Simulation summary

Mo5Ni6Al intermetallic (No. 71)
functional: MACE-MPA-0 (machine-learned potential)
GH: 68.47 GPa
Hill-averaged Young's modulus: 185.0 GPa
isotropic Poisson ratio (VRH): 0.351
polycrystalline longitudinal sound velocity: 5.717 km/s
isotropic aggregate VS: 2.740 km/s
elastic-constant Debye temperature TD: 389.8 K

SeOCl2 (No. 11), P = 2 GPa
functional: HSEsol
calculated min. direct gap: 4.105 eV
median of the energy distribution of optical transitions: 6.876 eV

C4Cl3CoO4Si (R3), at 1.5 GPa
functional: rVV10
volume per atom: 17.0 Å3/atom

CoNi4 intermetallic (No. 139)
functional: SevenNet-l3i5 (machine-learned potential)
stiffness matrix element C44: 132.8 GPa
isotropic Poisson ratio (VRH): 0.310
polycrystalline longitudinal sound velocity: 6.203 km/s
isotropic aggregate VS: 3.257 km/s
elastic-constant Debye temperature TD: 491.1 K